Calculated properties

bare W(110) versus amorphous Si3N4 with 4.3 NH2 and 4.3 NH per nm², initial uptake of HfCl4 after the inhibitor butyl(dimethylamino)dimethylsilane (100 Pa; a layer with a one-molecule gap in each cell wherever it stays), precursor partial pressure 10 Pa
functional: transition-state theory on r2SCAN+rVV10 (no better than guessing on published processes)
remark: this method missed its lab check on sticking probabilities; first steps on ideal surfaces, not a film's selectivity; one patch of a glass that a learned potential made; the slab has a lower form; this approach missed its lab check on selectivity; uptake on Si3N4 may be too high; uptake on W(110) is rough
log10 of the W(110)/Si3N4 uptake rate ratio at 150 °C: -0.2
log10 of the W(110)/Si3N4 uptake rate ratio at 250 °C: -0.7
log10 of the W(110)/Si3N4 uptake rate ratio at 350 °C: -1.2